crystal, space group, system, functional, calculated energy band gap [eV], measured
tetragonal ZrPbO4, I-4m2, -, DFT (PBEsol), 1.61, -
hexagonal AuRhO2, P6_3/mmc, -, hybrid DFT (HSE06), 1.54, -
2H-SiC, P63mc, +1.5% shear strain between [1-100] and [0001], DFT-LDA, 2.11, "unstrained SiC (2H, P63mc): band gap 3.2 eV"
Mg2Zn3STe4, R3m, +1.5% biaxial strain in the (11-20) plane, CAM-B3LYP, 4.41, -
Ti6SiAs, Pm-3, -, hybrid DFT (HSE06), 0.00, -
rhombohedral Sc4Zn3Si, R-3m, -, DFT (r2SCAN), 0.00, -
Ni2CuSn, I-4m2, -, hybrid DFT (HSE06), 0.00, -
monoclinic strontium metaphosphate, C2/m, -, DFT (PBEsol), 4.17, "SrP2O6 (amorphous): optical gap 6.8 eV (metaphosphate glass, thin sample, edge at 180 nm, VUV transmission edge)"